Calculated properties

Sc2Ti4O11 in C2/m by GGA-PBEsol → lowest Γ-point phonon frequency excluding acoustic modes (imaginary reported as negative) 107.4 cm-1, orientationally averaged electronic relative permittivity εr,∞ 5.757, isotropically averaged refractive index n(λ → ∞) 2.399
VMo2S3Se3 in P3m1, trigonal by rVV10+SOC (remark: doubtful) → net magnetization 0.1 μB per atom